Within DFT (r2SCAN), an In atom (with a share of the trapped electrons; neighbours O at 2.10, 2.21, 2.34 and 2.41 Å; nearest metal In at 2.98 Å; 2.09 Å from the defect) at an O vacancy with one H 4.1 Å away (charge -1; as H on metal; the missing O was bonded to 2 Ga and 1 Zn; the metals nearest to the vacant site are In at 2.0 Å, In at 2.1 Å, In at 2.4 Å, Ga at 2.8 Å and Ga at 3.5 Å) in amorphous InGaZnO4 (remark: a learned potential made the glass; it may ionize in a larger cell; metals trap two of the electrons, and in HSE06 such forms are almost never as stable as charge +1) is found to have an increase in s-electron count within the atomic sphere relative to the same atom without the defect of 0.18. Within DFT (r2SCAN), a Ga atom (with a share of the trapped electrons; neighbours O at 1.86, 1.91 and 1.91 Å; nearest metal Zn at 2.57 Å; 1.55 Å from the defect) at an O vacancy (charge 0; the missing O was bonded to 1 Ga and 2 Zn; nearest metals Ga at 1.5 Å, Zn at 1.6 Å, Zn at 1.7 Å, Zn at 3.5 Å and Zn at 3.6 Å) in Ga-Zn-O in the amorphous phase (Ga:Zn at. ratio 1:1) (remark: a learned potential made the glass) is found to have an increase in s-electron count within the atomic sphere relative to the same atom without the defect of 0.08.